HSE06 gives the P_{Se} defect in TeSe5 (C2) (2b position, fractional coordinates 0, 0.95, 0.5) an E(+1/-1) - E_VBM of 0.52 eV and an E_CBM - E(+1/-1) of 0.86 eV.
r2SCAN with HSE06 band edges predicts that the H_{i} defect in Ca5(BO3)3F (Cm) has an E(+1/-1) - E_VBM of 3.47 eV and an E_CBM - E(+1/-1) of 2.57 eV.
r2SCAN+rVV10 with HSE06 band edges predicts that the H_{i} defect in BiSnBS4 (P2_1) has an E(+1/-1) - E_VBM of 1.13 eV and an E_CBM - E(+1/-1) of 0.92 eV.
HSE06 predicts that the (Y_{Al}–C_{Al}) defect complex in alpha-Al2O3 (R-3c) has an E(+2/+1) - E_VBM of 0.79 eV, an E_CBM - E(+2/+1) of 7.31 eV, an E(+1/0) - E_VBM of 4.68 eV, a donor ionization energy (+1/0) of 3.42 eV, an acceptor ionization energy (0/-1) of 4.89 eV and an E_CBM - E(0/-1) of 3.22 eV.